Simulation summary

At the HSE12 level, the H_O defect in vanadium dioxide(R) (on 1 of 16 sublattice sites) (remark: doubtful: the cell isn't fully relaxed) shows a DOS near E_F (about ±0.4 eV) of 0.000 states/eV per atom, a total spin magnetic moment of the cell of 9 μB and a largest local magnetic moment (spin contribution) of 1.591 μB. According to r2SCAN-L, the I_S defect (site 4 of 4) in V2TaMoS8 in P-6m2, No. 187 (on 1 of 24 sublattice sites) has a DOS near E_F (about ±0.4 eV) of 0.350 states/eV per atom, a spin polarisation near the Fermi level of -31.73 %, a total spin magnetic moment of the cell of 6.438 μB and a largest local magnetic moment (spin contribution) of 0.997 μB. According to hybrid DFT (HSE06), Ge substituting for Ga in Ti2Ni4CdGa in P4/mmm (1 in 4) (remark: doubtful: it relaxed to a cell whose proportions differ from the given one's by over 8%) has a DOS near E_F (about ±0.4 eV) of 0.559 states/eV per atom. At the hybrid DFT (HSE06) level, cubic Laves phase LaRh2 (remark: doubtful: the average over energy may be far from the value at the Fermi level itself, and can even change the other way) shows a DOS near E_F (about ±0.4 eV) of 0.430 states/eV per atom.